Simulation summary

LAK on r2SCAN geometries predicts that a Zn atom (bonded to 5 O; to 6 O without the defect; 2.35 Å from the defect) at an O vacancy (charge +2; the missing O was bonded to 1 In, 2 Ga and 1 Zn; nearest metals In at 2.3 Å, Zn at 2.3 Å, Ga at 2.4 Å, Ga at 2.7 Å and Ga at 2.9 Å) in a-InGaZnO4 (remark: such values missed their lab check; a learned potential made the glass; includes a lasting rearrangement of the glass) has a C_Q(⁶⁷Zn) of 16.2 MHz.
LAK on r2SCAN geometries gives a Zn atom (bonded to 4 O at 1.97 to 2.01 Å) in amorphous In-Zn oxide (In:Zn = 1:3) (defect-free, quenched sample 2) (remark: such values missed their lab check; a learned potential made the glass) a C_Q(⁶⁷Zn) of 12.4 MHz.
LAK on r2SCAN geometries predicts that a Zn atom (bonded to 4 O; 3.66 Å from the defect) at interstitial H (charge +1; as a hydroxyl; nearest metals Zn at 2.3 Å, In at 2.6 Å, In at 2.8 Å, In at 2.9 Å and Zn at 3.2 Å) in amorphous In-Zn-O with In:Zn = 1:2 (remark: such values missed their lab check; a learned potential made the glass) has a C_Q(⁶⁷Zn) of 15.5 MHz.
HSE06 on r2SCAN geometries predicts that a Zn atom (bonded to 4 O; 3.21 Å from the defect) at an O vacancy holding two H (charge +2; as one H on metal and a hydroxyl; the missing O was bonded to 1 Ga and 2 Zn; nearest metals Ga at 1.8 Å, Zn at 1.9 Å, Zn at 2.9 Å, Ga at 3.3 Å and Zn at 3.4 Å) in amorphous multicomponent oxide with In, Ga and Zn cations in a mole ratio of 1:1:4 (remark: such values missed their lab check; a learned potential made the glass; the sign means little, as η is near 1) has a C_Q(⁶⁷Zn) of -14.4 MHz.
DFT-r2SCAN predicts that a Zn atom (bonded to 3 O and 1 H; to 4 O without the defect; 1.98 Å from the defect) at an O vacancy holding two H (charge +2; as one H on metal and a hydroxyl; the missing O was bonded to 1 In and 3 Zn; nearest metals Zn at 1.9 Å, Zn at 2.2 Å, In at 2.3 Å, Zn at 2.8 Å and Zn at 3.1 Å) in amorphous In-Zn-O with In:Zn = 1:5 (remark: such values missed their lab check; a learned potential made the glass) has a C_Q(⁶⁷Zn) of 36.9 MHz and a quadrupolar asymmetry parameter η_Q of 0.76.
LAK on r2SCAN geometries gives a Zn atom (bonded to 5 O; 3.62 Å from the defect) at an O vacancy holding one H (charge -1; as H on metal; the missing O was bonded to 4 Zn; nearest metals Zn at 1.7 Å, Zn at 2.1 Å, Zn at 2.2 Å, Zn at 2.7 Å and Ga at 3.1 Å) in amorphous Ga-Zn-O with Ga:Zn = 1:5 (remark: such values missed their lab check; a learned potential made the glass; it may ionize in a larger cell; metals trap two of the electrons, and in HSE06 such forms are almost never as stable as charge +1; the sign means little, as η is near 1) a C_Q(⁶⁷Zn) of 21.5 MHz.
r2SCAN with semicore states predicts that a Zn atom (bonded to 5 O at 1.95 to 2.21 Å) in amorphous multicomponent oxide with In, Ga and Zn cations in a mole ratio of 1:2:1 (defect-free, quenched sample 2) (remark: such values missed their lab check; a learned potential made the glass) has a C_Q(⁶⁷Zn) of -22.7 MHz.
DFT-r2SCAN gives a Zn atom (bonded to 4 O; 3.16 Å from the defect) at an O vacancy (charge +2; the missing O was bonded to 2 In and 1 Zn; nearest metals In at 2.2 Å, Zn at 2.4 Å, In at 2.4 Å, In at 3.1 Å and Zn at 3.2 Å) in amorphous In-Ga-Zn oxide (In:Ga:Zn = 2:1:1) (remark: such values missed their lab check; a learned potential made the glass) a C_Q(⁶⁷Zn) of 48.4 MHz and a quadrupolar asymmetry parameter η_Q of 0.18.
HSE06 on r2SCAN geometries gives a Zn atom (bonded to 4 O at 1.89 to 2.03 Å) in amorphous multicomponent oxide with In, Ga and Zn cations in a mole ratio of 4:2:3 (defect-free, quenched sample 6) (remark: such values missed their lab check; a learned potential made the glass) a C_Q(⁶⁷Zn) of 25.2 MHz.
HSE06 on r2SCAN geometries predicts that a Zn atom (bonded to 5 O; 3.19 Å from the defect) at interstitial H (charge -1; as H on metal; nearest metals Ga at 1.6 Å, Zn at 1.9 Å, Ga at 2.5 Å, Zn at 3.2 Å and Zn at 3.5 Å) in amorphous multicomponent oxide with In, Ga and Zn cations in a mole ratio of 1:3:6 (remark: such values missed their lab check; a learned potential made the glass; usually not the lowest form at this charge) has a C_Q(⁶⁷Zn) of -16.0 MHz.
LAK on r2SCAN geometries gives a Zn atom (bonded to 4 O at 1.95 to 2.07 Å) in amorphous multicomponent oxide with In, Ga and Zn cations in a mole ratio of 3:1:2 (defect-free, quenched sample 7) (remark: such values missed their lab check; a learned potential made the glass) a C_Q(⁶⁷Zn) of -14.7 MHz.
DFT-r2SCAN predicts that a Zn atom (bonded to 4 O; 3.20 Å from the defect) at interstitial H (charge -1; as H on metal; nearest metals Zn at 1.8 Å, In at 1.9 Å, Zn at 2.9 Å, Ga at 3.0 Å and Zn at 3.2 Å) in amorphous multicomponent oxide with In, Ga and Zn cations in a mole ratio of 1:1:2 (remark: such values missed their lab check; a learned potential made the glass; usually not the lowest form at this charge; the sign means little, as η is near 1) has a C_Q(⁶⁷Zn) of -22.4 MHz and a quadrupolar asymmetry parameter η_Q of 0.94.
DFT-r2SCAN predicts that a Zn atom (bonded to 4 O at 1.91 to 2.01 Å) in amorphous In-Zn-O with In:Zn = 1:1 (defect-free, quenched sample 1) (remark: such values missed their lab check; a learned potential made the glass) has a C_Q(⁶⁷Zn) of 10.0 MHz and a quadrupolar asymmetry parameter η_Q of 0.79.